clean monoclinic ZrO2(-111) slab, surface Zr atom (bonded to 6 O, and to C of the adsorbate; 0.8 Å below the adsorbate-free surface's top heavy atom) beside intact adsorbed InMe3, adsorbate coverage of 0.75 per nm² | HSE06 ΔSCF on r²SCAN+rVV10 geometries (remark: its lab check passed, but had no case like this; its calibration, in a metal, may not carry over; less sure for a transition metal in a compound) | E_B(Zr 3d5/2) (adsorbate-free surface E_vac = 0, calibrated to one experimental line): 186.83 eV